{"compound": "O at an interstitial site in amorphous InGaZnO4 formed by cooling at 3 K/ps", "system": "average over sites", "method": "hybrid DFT (HSE06)", "remark": "a learned potential made the glass; not checked against measurements; it may sooner change its charge at most sites; a lower hop is often missed", "lowest single-hop barrier (charge 0, the O-O bond passes to another pair of O) [eV]": 1.33}